Formula  Space group  System  Functional  Remark  Result
NbOI₂ monolayer (NbOI₂ structure type)  -  at +2% strain along the halogen-bridged axis with the other axis held, in a form with the cell's two metals shifted opposite ways, on the polar form's lattice  DFT-PBEsol  not checked against measurements  total energy minus that of the polar form 0.13 meV per 8-atom cell
monolayer of In₂SSe₂ adopting the α-In₂Se₃ structure, layer sequence Se–In–Se–In–S from top to bottom  -  reversed state with the fourfold cation uppermost, in-plane lattice held at the polar value, polar state having the fourfold cation beneath  DFT-PBEsol  not checked against measurements  ΔE relative to the polar phase 8.20 meV per 5-atom cell; vacuum-to-vacuum electrostatic potential step (top minus bottom) 1.466 V
bulk Si (Fd-3m) containing Ti_Si defects at a site fraction of 0.781% (3.9×10²⁰ cm⁻³)  -  periodically doped with neutral impurities, r2SCAN cell parameters from before doping, excluding SOC  HSE06 on r2SCAN geometries  not checked against measurements  host-core-aligned shift of the valence band maximum (VBM) with doping -0.047 eV; spectral weight retained by the valence band edge 96 %; Ti character of the VBM 4.8 %; dopant-induced CB edge shift (host-core reference) -0.032 eV; conduction-band-edge spectral weight after doping 86 %; fraction of the conduction band edge state on titanium 19 %
monoclinic zirconium dioxide  P2₁/c, no. 14  Fᵢ–Ga(Zr), charge -1, spin 1/2, about C1 symmetry, nucleus: O with 1 O at 2.07 Å and 3 Zr at 2.22 to 2.27 Å, part of the defect and with the most spin  hybrid DFT (HSE06)  this charge is never the stable one  p-orbital spin population in the atom's PAW sphere 0.533 electrons
SiH2(NEt2)2 adsorbed on bare InP(110)  -  not dissociated, surface concentration 0.51E14 cm-2  r2SCAN+rVV10  -  shortest N_ads–In_surf bond distance 2.41 Å; largest change in d(Si–N) from the free to the adsorbed molecule 0.088 Å; largest change in d(C–N) from the free to the adsorbed molecule 0.033 Å; largest change in d(Si–H) from the free to the adsorbed molecule -0.017 Å
2H-aluminum nitride  -  point defect Oᵢ, net spin moment: 1 μB for charge +1, 0 μB for charge 0  DD-r2SCAN + one-dimensional multiphonon theory with HSE06 coupling  the same atoms are lower as another defect; such values missed their lab check badly, and real capture can be far faster  direct nonradiative multiphonon hole capture cross section at T = 300 K, initial charge state 0 1.5e-15 cm²
Si on C's site near the interface of nitrided SiO2 on the polar faces of 4H-SiC  -  5.8 Å into the 4H-SiC from interface 2, the C face, (000-1), of 4H-SiC against nitrided SiO2, at a site bonded to 4 Si  hybrid DFT (HSE06)  one site in one model  net magnetic moment (spin only) in charge state +1 1 μ_B; distance from the Si atom to its nearest bonded neighbour, Si, charge state +1 2.155 Å; q_IAO(Si), charge state +1 -0.11 e; largest Hirshfeld-projected spin on any one atom, an Si atom, charge state +1 0.23 μ_B
Ni substituting for Al at the Σ5 (310)[001] symmetric tilt grain boundary in θ-CuAl2  -  1.1 solute atoms/nm²  DFT (r2SCAN)  not checked against measurements; may include another fault beside the boundary  E_seg at the most stable site vs. the same site type in bulk CuAl₂ (negative if bound) -0.95 eV
a bilayer of MoSiGeN4 (N-Ge-N-Mo-N-Si-N from the bottom) on MoSi2N4 sliding from AbBcBbA BcCaCcB to AbBcBbA CaAbAaC stacking  -  sites lettered from the bottom, anions in capitals, strained to a common lattice  HSE06-D3(BJ) on r2SCAN+rVV10 geometries  not checked against measurements  electrostatic potential step change (top − bottom, in vacuum) -220.7 mV; switchable 2D sheet polarization (half the size of the change in dipole per area normal to the plane) 0.977 pC/m
amorphous InGaZnO₄ with 6.9 OH/nm²  -  band of the rock of CH3 bonded to C (mixed with the C-C stretch of CH3 bonded to C; the 3rd highest in wavenumber of 3 such; 2 modes per cell) at the reacting site before the step O-H* + O-SiH2(NHtBu)* → (O)2SiH2* + tBuNH2 (earlier: SiH2(NHtBu)2 binds at O-H and loses NHtBu as tBuNH2), cell covering 1.2 square nanometres  DFT-PBEsol  not checked against measurements; one small patch, and a learned potential made the glass; rough, from few k-points  IR intensity per cell summed over both in-plane directions 34 km/mol
HfZrO₄ (HZO)  Cmmm, no. 65  point defect Li(Hf), best-case growth conditions for incorporation, μ_Li = -2.77 eV and μ_Hf = -9.21 eV with the elemental standard states as zero  r2SCAN with HSE06 band edges  the host itself is unstable; the chemical potentials are unsure; not checked against measurements  formation energy (charge 0, Fermi level at VBM) 5.32 eV; formation energy (charge -3, Fermi level at VBM) 8.36 eV; defect formation energy at mid-gap 0.42 eV
IrAl₃  P6₃/mmc, no. 194  unsupported Ø 0.85 nm nanowire with [21̄1̄0] axial orientation, made, 16 atoms per unit cell, composition Al₁₂Ir₄, T = 300 K, transport along the wire axis  PBEsol + non-self-consistent spin-orbit coupling on rescaled r2SCAN geometries  not checked against measurements; partly reconstructed from the ideal cut  G_ball 2.95 G₀; Sharvin conductance per unit area 0.399 ×10¹⁵ S/m²; (G_bal/A)/(G_bal/A)_bulk 1.49; conductivity ratio σ/σ_bulk assuming equal, constant relaxation times 0.933
clean p(2×2)-reconstructed Si₀.₅Ge₀.₅(100) surface with asymmetric dimers  -  Si atom (in H6NSi2; bonded to 3 H and N; one of 2 alike) of reacted trisilylamine (split into SiH3 (on Ge) and H6NSi2 (on Si)), 0.82 nm⁻² coverage  PBEsol ΔSCF on r2SCAN+rVV10 geometries  not checked against measurements; one random arrangement of the alloy; other products may be lower  Si 2p3/2 binding energy shift relative to Si bonded to 3 H and N in gas-phase SiH₃(NSi₂H₆) -1.53 eV
OH adsorbed on hydroxylated α-Al2O3(1-102), with 4.1 terminal OH and 4.1 bridging OH per nm²  -  not dissociated, surface concentration 0.82E14 cm-2  HSE06-D3//r2SCAN+rVV10  not checked against measurements; a bond of the surface opens  adsorption energy, defined as E(adsorbate/surface) − E(surface) − E(free adsorbate) -1.75 eV
otherwise H-covered Si(001) with a (2×1) reconstruction  -  reaction SiHCl3(g) → SiHCl2* + Cl* (dissociative adsorption; SiHCl2 goes to the P atom and Cl to the Si atom) at the two atoms of one dimer (bare Si and bare P), cell cross-section 2.36 nm² parallel to the surface  transition-state theory on r2SCAN+rVV10  this method missed its lab check on barriers  log rate (base 10, s⁻¹ per free site) with the gas at 1 Torr as the initial state, at 400 °C -1.7; log rate (base 10, s⁻¹ per free site) with the gas at 1 Torr as the initial state, at 600 °C -1.1; log rate (base 10, s⁻¹ per free site) with the gas at 1 Torr as the initial state, at 800 °C -0.7; log rate (base 10, s⁻¹ per free site) with the gas at 1 Torr as the initial state, at 1000 °C -0.4; common logarithm of the rate constant in s⁻¹ for the adsorbed reactant to cross the barrier at 400 °C 7.0; common logarithm of the rate constant in s⁻¹ for the adsorbed reactant to cross the barrier at 600 °C 8.0
gas-phase protolysis NiCp2 + HBr → NiCpBr + CpH  -  -  transition-state theory with Eckart tunneling on ωB97M-V//ωB97X-D3(BJ)  this method missed its lab check on rates; part of the path wasn't followed, so the barrier may be higher  log10 of the high-pressure-limit rate constant (cm³ molecule⁻¹ s⁻¹) at 100 °C -22.2; log10 of the high-pressure-limit rate constant (cm³ molecule⁻¹ s⁻¹) at 200 °C -20.2; log10 of the high-pressure-limit rate constant (cm³ molecule⁻¹ s⁻¹) at 300 °C -18.8; log10 of the high-pressure-limit rate constant (cm³ molecule⁻¹ s⁻¹) at 400 °C -17.9